DFT results

substitutional nitrogen (N_O) near the interface in an amorphous Al2O3-on-InGaZnO4 stack, both layers amorphous, 1.8 Å into the amorphous InGaZnO4 from interface 2, at a site bonded to 2 In + 2 Zn by HSE06 hybrid DFT (remark: one site in one model; the glass itself may hold the carrier; includes a wider rearrangement of the stack; not converged with the cell's size; an unsure charge correction; this method missed its lab check; includes rebonding) → vertical level above valence band of amorphous InGaZnO4 (charge +4 to +5) 0.37 eV, relaxation energy after the vertical transition (charge +4 to +5) 1.53 eV, mass-weighted displacement ΔQ between the charge states (+5/+4) 9.3 amu^½ Å